With mBEEF, we obtain for CuAl4Si (I41/amd, tetragonal) a density of states within about 0.4 eV of the Fermi level of 0.294 states/eV per atom.

With HSE, we obtain for Ti2MoZr6N3 (C2/m) (-2% uniaxial strain along [010]) a density of states within about 0.4 eV of the Fermi level of 0.512 states/eV per atom, an energy relative to the unstrained cell of 3.272 meV/atom and a uniaxial stress, positive in tension of -2.873 GPa.

Calculations on CGe8Si3 (P3m1, trigonal) with LDA yield a density of states within about 0.4 eV of the Fermi level of 0.119 states/eV per atom.

With rSCAN, we obtain for ZrWO4 (Pc) a density of states within about 0.4 eV of the Fermi level of 0.346 states/eV per atom.